Computed values

formula; symmetry; case; observed; functional; remark; result
orthorhombic terbium nickel carbide TbNiC2; Amm2, No. 38; -; -; SevenNet-0 (machine-learned potential); -; volume 12.3 Å³/atom
InGa4PSb4; I-4; -; -; GW (G0W0@HSE06); -; theoretical E_gap 1.11 eV
Sb4Te4Se3S; P1; -1% uniaxial strain along [010]; -; PBEsol; -; theoretical E_gap 0.00 eV
Ga2O3; Ia-3; -; Ga2O3 (C2/m): band gap 4.85 eV (300 K); PBEsol; -; theoretical E_gap 2.45 eV
trigonal Nb-Mo-Ir compound Nb4Mo3Ir2; P-3m1, No. 164; -; -; PBEsol; without LO-TO splitting; highest Γ-point phonon frequency 223 cm^-1
monoclinic KAuPSe3; C2/m, No. 12; ε_[100] = +1.2%, uniaxial; -; r2SCAN; -; "strain energy 0.230 meV per atom; uniaxial stress σ (positive in tension) 0.258 GPa"
4H-Ag; P6_3/mmc, No. 194; +2% strain along [11-20], no Poisson relaxation; -; OFR2; -; "density of states N(E) averaged over approximately EF ± 0.2 eV 0.274 states/eV per atom; avg. Fermi velocity vF 13.73 10⁵ m/s; strain energy 2.575 meV per atom; uniaxial stress σ (positive in tension) 2.633 GPa"
C10H6Tl2F4N4; C2/m; -; -; LDA; -; theoretical E_gap 1.61 eV
rhombohedral potassium scandium indium bromide KScIn2Br6; R3, No. 146; -; -; PET-OMat-S (machine-learned potential); without LO-TO splitting; highest Γ-point phonon frequency 213 cm^-1
tetragonal Rh-Ti-Al compound RhTi4Al5; P4/mmm, No. 123; -; -; PBEsol; -; "density of states N(E) averaged over approximately EF ± 0.2 eV 0.812 states/eV per atom; Hill shear modulus 75.41 GPa; modulus of elasticity (Hill average) 189.6 GPa; C11 233.1 GPa; C12 61.37 GPa; C13 103.9 GPa"
rhombohedral In4Ga3P5As2; R3m, No. 160; keeping the In4Ga3P5Sb2 lattice; -; r2SCAN; -; density of states N(E) averaged over approximately EF ± 0.4 eV 0.412 states/eV per atom
Ga4Al2AsSb5; C2; +0.5% biaxial strain in the (001) plane; -; rSCAN; -; theoretical smallest direct gap 0.748 eV
tetragonal Ti-Co-Cu-Al compound Ti4CoCu8Al3; P4/mmm, No. 123; (001) biaxial strain, ε = +1.6%; -; r2SCAN; -; magnetic moment 0.32 Bohr magnetons per atom
Co3Pt4Cu5; P3m1; +0.75% uniaxial strain along [11-20]; -; HSE06; -; theoretical E_gap 0.00 eV
trigonal Pt3ZrTeSe7; P3m1, No. 156; under an applied pressure of 1 GPa; -; r²SCAN+D3(BJ); -; ΔV/V -3.190 %
monoclinic Ru-Cu compound RuCu11; C2/m, No. 12; -; -; HSE06; -; volume 12.1 Å³/atom
tetragonal ordered In0.75Ga0.25As; I4/mmm, No. 139; -; -; PET-OMat-S (machine-learned potential); -; volume 22.9 Å³/atom
monoclinic Sc-Zr-Co compound Sc2Zr3Co2; C2/m, No. 12; under an applied pressure of 3 GPa; -; r2SCAN; -; theoretical E_gap 0.00 eV
tetragonal Zr-Ag-Ni-In compound Zr2AgNi3In2; P-4m2, No. 115; ε_[001] = -3%, uniaxial; -; PBEsol; -; "density of states N(E) averaged over approximately EF ± 0.2 eV 0.666 states/eV per atom; uniaxial stress σ (positive in tension) -2.094 GPa"
tetragonal Ag2CuSbTe4; I-42m, No. 121; -; -; MACE-MPA-0 (machine-learned potential); -; "C44 11.89 GPa; polycrystalline Poisson's ratio ν (Hill average) 0.405; longitudinal wave velocity of the polycrystalline aggregate 2.839 km/s; polycrystalline shear wave velocity 1.135 km/s; elastic Debye temperature θD 120.3 K"
orthorhombic BS; Fmm2, No. 42; -; -; HSE06+D3; -; theoretical smallest direct gap 4.350 eV
tetragonal Lu-Li compound LuLi4; I4/m, No. 87; -; -; r2SCAN; -; bulk elastic modulus 20 GPa
orthorhombic iron aluminum silicide FeAlSi2; Cmcm, No. 63; -; -; r2SCAN; -; "cell parameter a 3.478 Å; unit-cell edge length b 8.324 Å; unit-cell edge length c 7.070 Å; ρ 4.510 g/cm³; average distance from each atom to its closest neighbor 2.350 Å; min. Al–1NN distance 2.355 Å"
MgHg5Te6; P3m1; +1.5% uniaxial strain along [11-20], other dimensions held; -; HSE06; -; theoretical E_gap 0.19 eV
CuAgZnBr4; P1; P1 order with 50% unlike pairs; -; PBEsol; -; total energy with respect to the P222-ordered phase 18.10 meV per atom
Mg2Pt4B; Cmmm; at 6 GPa; -; LDA; -; density of states N(E) averaged over approximately EF ± 0.2 eV 0.296 states/eV per atom
rhombohedral chromium molybdenum germanide Cr3Mo3Ge2; R32, No. 155; -; -; HSE06; -; density of states N(E) averaged over approximately EF ± 0.2 eV 0.473 states/eV per atom
rhombohedral TiZrCN; R3m, No. 160; -; -; r2SCAN; -; "cell parameter a 3.169 Å; unit-cell edge length c 15.50 Å; ρ 6.100 g/cm³; average distance from each atom to its closest neighbor 2.214 Å"
α-NbO2; I4_1/a, No. 88; -; -; PBEsol; -; lowest ω_opt(Γ) (< 0 if imaginary) 66.45 cm^-1
BiSb5Te9; P3m1; -; -; r²SCAN+D3(BJ); -; conduction-band effective mass 0.12 mₑ
monoclinic Ir-Mn compound Ir4Mn; C2/m, No. 12; -; -; PBEsol; -; "cell parameter a 4.662 Å; unit-cell edge length b 2.690 Å; unit-cell edge length c 10.96 Å; ρ 20.11 g/cm³; average distance from each atom to its closest neighbor 2.621 Å; conventional unit cell angle β 98.12 deg"
tetragonal K4Cd4As2BiSb; I4mm, No. 107; (110) biaxial strain, ε = -2.4%; -; PET-OMat-S (machine-learned potential); -; volume 30.4 Å³/atom